Computed values

Formula & Symmetry & Case & Functional & Remark & Result \\
\hline
In$_2$Ga$_2$SSe$_3$ & P3m1 & Cd$_\text{Ga}$ (next to 1 Ga and 3 Se), 1 in every 8 substituted & PBE+D3(BJ) & doubtful: the moment doesn't fit the electron count, so bands are partly filled on this k-mesh & M$_{tot}$ per cell 0.556 Bohr magnetons; highest spin magnetic moment among all atomic sites 0.042 Bohr magnetons \\
wurtzite ZnO & - & P$_\text{O}$, 1 in every 18 substituted & PBEsol & - & M$_{tot}$ per cell 1 Bohr magnetons; highest spin magnetic moment among all atomic sites 0.224 Bohr magnetons \\
Zn$_2$SiO$_4$ phase II & - & Sb$_\text{Si}$, 1 in every 4 substituted & PBE & doubtful & M$_{tot}$ per cell 0.467 Bohr magnetons; highest spin magnetic moment among all atomic sites 0.077 Bohr magnetons \\
WMoSe$_4$ & P$\bar{6}$m2 & N$_\text{Se}$ (next to 3 Mo), 1 in every 16 substituted & optB86b-vdW & doubtful: the moment doesn't fit the electron count, so bands are partly filled on this k-mesh & M$_{tot}$ per cell 0.559 Bohr magnetons; highest spin magnetic moment among all atomic sites 0.105 Bohr magnetons \\
YSc2InN4 & I-4m2 & C substituting for N (next to 2 In, 3 Sc and 1 Y), 1 in 16 & PBE & doubtful & M$_{tot}$ per cell 0.478 Bohr magnetons; highest spin magnetic moment among all atomic sites 0.119 Bohr magnetons \\
ZrTiS$_4$ & P$\bar{3}$m1 & neutral V$_\text{Ti}$, supercell size: 24 atoms & SCAN & doubtful: the moment doesn't fit the electron count, so bands are partly filled on this k-mesh & M$_{tot}$ per cell 2.32 Bohr magnetons; highest spin magnetic moment among all atomic sites 0.301 Bohr magnetons \\
GeSi$_2$N$_4$ & Pm & Sb$_\text{Si}$ (site 3 of 4), 12.5% Sb doping & PW91 & doubtful & M$_{tot}$ per cell 0.495 Bohr magnetons; highest spin magnetic moment among all atomic sites 0.104 Bohr magnetons \\
CdZnTe2 & P3m1 & Tl substituting for Cd, 1 in 9 & PBEsol & doubtful & M$_{tot}$ per cell 0.498 Bohr magnetons; highest spin magnetic moment among all atomic sites 0.085 Bohr magnetons \\
HfZr$_3$O$_8$ & Pmm2 & neutral V$_\text{Zr}$ (site 1 of 2), supercell size: 24 atoms & PBE & - & M$_{tot}$ per cell 3.999 Bohr magnetons; highest spin magnetic moment among all atomic sites 0.509 Bohr magnetons \\
SrCaTi$_2$O$_6$ & I$\bar{4}$2m & La$_\text{Ca}$, 1 in every 4 substituted & PBE & doubtful & M$_{tot}$ per cell 0.219 Bohr magnetons; highest spin magnetic moment among all atomic sites 0.020 Bohr magnetons \\
ZnCr2S4 & I41/amd & Ga substituting for Zn, 1 in 4 & PBE & doubtful: the moment doesn't fit the electron count, so bands are partly filled on this k-mesh & M$_{tot}$ per cell 23.11 Bohr magnetons; highest spin magnetic moment among all atomic sites 2.837 Bohr magnetons \\
Na$_2$HgO$_2$ & I4/mmm & neutral Na$_\text{Hg}$, supercell size: 25 atoms & PBE+D3(BJ) & - & M$_{tot}$ per cell 1 Bohr magnetons; highest spin magnetic moment among all atomic sites 0.286 Bohr magnetons \\
CdZn2S3 & P3m1 & Sb substituting for Cd, 1 in 4 & rSCAN & - & M$_{tot}$ per cell 1 Bohr magnetons; highest spin magnetic moment among all atomic sites 0.227 Bohr magnetons \\
stannite-type Cu$_2$FeSnSe$_4$ & - & neutral C$_\text{i}$, supercell size: 32 atoms & r²SCAN & doubtful & M$_{tot}$ per cell 0.611 Bohr magnetons \\
Mg4SSe3 & R3m & neutral Mg vacancy (site 2 of 4), 32-atom cell & mBJ & - & M$_{tot}$ per cell 2 Bohr magnetons; highest spin magnetic moment among all atomic sites 0.448 Bohr magnetons \\
GeSi$_5$N$_8$ & I$\bar{4}$ & neutral V$_\text{Si}$ (site 2 of 2), supercell size: 56 atoms & PBE & - & M$_{tot}$ per cell 4 Bohr magnetons; highest spin magnetic moment among all atomic sites 0.360 Bohr magnetons \\
LiMgN & Pnma & neutral Li-on-Mg antisite, 24-atom cell & r²SCAN & - & M$_{tot}$ per cell 0.950 Bohr magnetons; highest spin magnetic moment among all atomic sites 0.139 Bohr magnetons \\
beta-Sn$_3$N$_4$ & - & C$_\text{N}$ (site 2 of 2), 1 in every 16 substituted & PBE+D3(BJ) & - & M$_{tot}$ per cell 1.035 Bohr magnetons; highest spin magnetic moment among all atomic sites 0.652 Bohr magnetons \\
TaWS$_4$ & P$\bar{6}$m2 & vanadium atom occupying a Ta lattice site, 1 in every 4 substituted & HSE06 & - & M$_{tot}$ per cell 1.903 Bohr magnetons; highest spin magnetic moment among all atomic sites 1.625 Bohr magnetons \\
ScSi$_2$TaO$_8$ & I$\bar{4}$m2 & neutral Sc$_\text{Ta}$, supercell size: 48 atoms & PBEsol & doubtful: the moment doesn't fit the electron count, so bands are partly filled on this k-mesh & M$_{tot}$ per cell 1.816 Bohr magnetons; highest spin magnetic moment among all atomic sites 0.112 Bohr magnetons \\
Mg$_2$STe & Cm & Bi$_\text{Te}$, at a (11$\bar{2}$0) biaxial strain of +2.4% (ordered structure's axes), site fraction 1/8 & PBE & - & M$_{tot}$ per cell 0.997 Bohr magnetons; highest spin magnetic moment among all atomic sites 0.294 Bohr magnetons \\
Na$_3$NO$_3$ & I4cm & F$_\text{O}$ (2-fold site), 8.33% F doping & PBE+D3 & doubtful: the cell isn't fully relaxed & M$_{tot}$ per cell 1 Bohr magnetons; highest spin magnetic moment among all atomic sites 0.591 Bohr magnetons \\
calcite-type GaBO$_3$ & - & neutral V$_\text{B}$, supercell size: 40 atoms & PBEsol & - & M$_{tot}$ per cell 3 Bohr magnetons; highest spin magnetic moment among all atomic sites 0.743 Bohr magnetons \\
GaAlP2 & Cm & neutral Al vacancy (site 3 of 3), 36-atom cell & r²SCAN & doubtful: the moment doesn't fit the electron count, so bands are partly filled on this k-mesh & M$_{tot}$ per cell 1.231 Bohr magnetons; highest spin magnetic moment among all atomic sites 0.310 Bohr magnetons \\